DFT results

At the harmonic transition-state theory on rev-vdW-DF2 level, the reaction CH3CH(CH2)NCHCNC(CH2)CH3* → CH3CH(CH2)NCHCNC(CH2)CH2* + H* on Ni-terminated δ-Ni2Si(100) (axes b < a < c) (remark: this method missed its lab check on barriers) shows a log10 of the forward rate constant in s⁻¹ (200 °C) of 4.0, a log10 of the forward rate constant in s⁻¹ (300 °C) of 5.5, a log10 of the forward rate constant in s⁻¹ (400 °C) of 6.5 and a log10 of the backward rate constant in s⁻¹ (300 °C, per site at unit coverages) of 7.5.
According to HSE06 on r2SCAN geometries, an O atom (bonded to 1 In, 1 Ga and 1 Zn; 2.04 Å from the defect) at interstitial H (charge +1; as a hydroxyl; nearest metals In at 2.6 Å, In at 2.7 Å, In at 2.8 Å, Ga at 2.8 Å and In at 2.9 Å) in a-In–Ga–Zn–O with cation ratio In:Ga:Zn = 3:1:2 (remark: such values missed their lab check; a learned potential made the glass) has a quadrupole coupling C_Q of ¹⁷O of -5.23 MHz.
At the PBE0-D3(BJ)/SMD//B3LYP-D4 level, the aqueous reaction in which water, with the aid of HF, breaks the Si-Cl bond on post-halogen-etch silicon (modeled as the cluster SiH₂(SiH₃)-Cl) (3 further explicit waters, etchant at 1 mol/L, associative path) (remark: this method missed its lab check; the change with temperature is unreliable; rough, as its top isn't a saddle) shows a log10 of the Eyring rate per bond in s⁻¹ (80 °C, 1 mol/L of etchant) of 6.1.
According to PBE0-D3(BJ), the gas-phase reaction V(SiMe3)Cl3 → VCl3 + SiMe3 has a V-Si distance to the leaving ligand in the reactant of 2.497 Å, a total Wiberg-Mayer bond order to the leaving ligand of 0.78, a relaxed force constant of the bond that breaks of 110 N/m, a Bader charge on the leaving ligand in the reactant of 0.24 e and an electronic dissociation energy to unrelaxed fragments of 166 kJ/mol.